DFT results

According to PBEsol+D3(BJ), AgNCO in P-1 has an energy difference ΔE with respect to the Cmcm ordered configuration of 6.392 meV/atom.